| Crystal | Space group | Case | Functional | Remark | Total (electronic + ionic) dielectric constant | measured |
|---|---|---|---|---|---|---|
| GaAl2BN4 | I-42m | -3% biaxial strain in the (001) plane | PBEsol | - | 9.3 | - |
| PbS | P21/m | at 1.5 GPa | r2SCAN | doubtful | 32.5 | PbS (Fm-3m) at ambient pressure: static permittivity 172 (300 K) |
| wolframite-type magnesium tungstate | P2/c, monoclinic | +1.12% shear strain between [100] and [010] | r2SCAN | - | 13.3 | unstrained MgWO4 (P2/c): static permittivity 18 (298 K, component eps11, 5-500 kHz) |
| Cs2TlVSe4 | I-42m | - | r2SCAN | - | 11.5 | - |
| InAl3P4 | P3m1, trigonal | +6.75% shear strain between [0001] and [1-100] | r2SCAN | - | 10.3 | - |
| Li3HF2 | Immm, orthorhombic | - | r2SCAN | - | 9.4 | - |
| Cu3VSe3Te | R3m | - | PBEsol | doubtful | 10.3 | - |
| Au2Al2Se3S | P1, triclinic | - | PBEsol | doubtful | 14.7 | - |
| K3AlP2 | Ibam, orthorhombic | - | PBEsol | doubtful | 11.3 | - |
| Rb2Pt | Fm-3m | - | PBEsol | - | 8.5 | - |
| CdScAlSe3Te | P1 | - | r2SCAN | - | 9.4 | - |
| MgZn7S4O4 | Cm, monoclinic | - | PBEsol | doubtful | 10.2 | - |
| SrCaO2 | I4_1/amd, tetragonal | - | PBEsol | - | 23.2 | - |
| α-strontium metasilicate | - | - | PBEsol | - | 7.8 | static permittivity 7 (approximate value) |
| zinc-blende magnesium selenide | F-43m, cubic | - | LDA | - | 7.1 | - |
| BeLiVO4 | I-4, tetragonal | - | r2SCAN | - | 7.4 | - |
| NbIrPb | F-43m, cubic | - | PBEsol | doubtful | 34.3 | - |
| Lu2GaAl2N5 | I-4m2, tetragonal | - | r2SCAN | - | 10.2 | - |
| Ba3SrSn2S8 | C2, monoclinic | - | PBEsol | - | 11.2 | - |
| chalcopyrite zinc silicon nitride | - | +2.4% biaxial strain in the (001) plane, other dimensions held | PBEsol | - | 10.5 | - |
| Sr3CaN2Br2 | Pm, monoclinic | - | PBEsol | - | 15.2 | - |
| CdTa2O6 | Imm2 | - | r2SCAN | - | 127.2 | - |
| CdSiF6 | R-3, rhombohedral | - | r2SCAN | - | 5.3 | - |
| CaBr4 | P-1, triclinic | - | r2SCAN | - | 11.1 | - |
| Bi2In2SO5 | P1, triclinic | - | r2SCAN | - | 30.7 | - |
| Al6Si5 | R-3c, rhombohedral | - | PBEsol | doubtful | 47.2 | - |
| Ca2BiSbO6 | R3, rhombohedral | - | r2SCAN+D4 | - | 17.8 | - |
| La2Tl2SSe3 | P3m1, trigonal | on the lattice of Y2Tl2SSe3 | r2SCAN | - | 18.3 | - |
| Al3BP3As | Pmm2, orthorhombic | - | PBEsol | doubtful | 11.6 | - |
| Ba2Se3 | Cmc2_1, orthorhombic | - | r2SCAN+D4 | - | 21.1 | - |
| KNaYScSe4 | P2/m, monoclinic | - | r2SCAN | - | 16.7 | - |
| CsAuO2 | Cmcm, orthorhombic | - | r2SCAN | - | 6.3 | - |